Computed values

Compound	Symmetry	System	Functional	Remark	Result
amorphous Ta54Si36C10	-	melt-quenched	PBEsol	a learned potential made the glass	mass-to-volume ratio m/V 12.1 g/cm3
reaction WH2(Cp)* → WH(Cp)* + H* on W(110)	-	-	RPBE//rev-vdW-DF2	this method puts whole depositions too far uphill	reaction energy at infinite separation of the adsorbed species -0.09 eV
Li7Pb2	#164	r2SCAN-optimized geometry	r²SCAN + Boltzmann transport with a constant mean free path	not checked against measurements	[ρ(B) − ρ(0)]/ρ(0) (orbital, B ⊥ J, mean of three axes, Bλ = 100 T nm) 1.7 %; [ρ(B) − ρ(0)]/ρ(0) (orbital, B ⊥ J, mean of three axes, Bλ = 1000 T nm) 50 %; longitudinal orbital magnetoresistance Δρ/ρ at Bℓ = 100 T nm, averaged over three axes 0.60 %; longitudinal orbital magnetoresistance Δρ/ρ at Bℓ = 1000 T nm, averaged over three axes 11 %
low-density amorphous structure of InGaZnO4 at 4.75 grams per cubic centimetre	-	O atom (bonded to 1 In, 1 Ga and 1 Zn; 2.68 Å from the defect) at an O vacancy holding two H (charge 0; as two H on metals; the missing O was bonded to 2 In and 1 Zn; nearest metals In at 2.1 Å, In at 2.5 Å, Zn at 2.5 Å, Zn at 2.6 Å and Zn at 3.7 Å)	r2SCAN	such values missed their lab check; a learned potential made the glass	nuclear quadrupole coupling constant C_Q of ¹⁷O 5.03 MHz; quadrupolar asymmetry parameter ηQ 0.83
gaseous NbOCl2⁻	-	triplet, anion of: dichlorooxoniobium	B2GP-PLYP-D3(BJ)//ωB97X-D3(BJ)	the singlet is spin-contaminated, so the true gap may differ much; a ground state's spin is unsure	triplet-to-singlet electronic energy change 0.13 eV
amorphous TiO2 with 4.1×10¹⁴ OH/cm²	-	reaction O-H* + MoO2Cl2 → O-MoO2Cl* + HCl at a full inhibitor layer of 3-hexyne (bound by hexyne + H* → C6H11*; 2.7 per nm²), 1.46 nm² supercell, gas pressure 10 Pa	transition-state theory on rev-vdW-DF2//r²SCAN+rVV10	not checked against measurements; an unconfirmed saddle; one patch of a glass that a learned potential made; with estimated vibrations	Arrhenius activation energy of the surface reaction starting from the adsorbed state at 400 °C 0.25 eV; log10 of the rate constant from the adsorbed state in s⁻¹ at 400 °C 11.4; common logarithm of the rate coefficient for the reverse process (per second) at 400 °C 13.1; log10 of the reaction probability at 400 °C -2.6
wurtzite GaN with Dy on 33.3% of the cation sites	-	stress-free, one quasi-random Ga32Dy16N48 cell	r²SCAN+rVV10	-	crystallographic density 7.181 g/cm3; effective polar phonon frequency perpendicular to c 484 cm^-1; effective polar-mode frequency along the c-axis 408 cm^-1
monoclinic hafnium(IV) oxide	#14	substitutional Lu impurity at the Hf site, net magnetization 1 μB (q = 0), 0 μB (q = -1)	DD-r²SCAN + one-dimensional multiphonon theory with HSE06 coupling	the same atoms are lower as another defect; the host also self-traps holes; from an extrapolated curve; near or past the s-wave limit, so it only shows fast capture; such values missed their lab check badly, and real capture can be far faster	hole-capture cross section of the -1 charge state at room temperature, direct multiphonon process 3e-12 cm²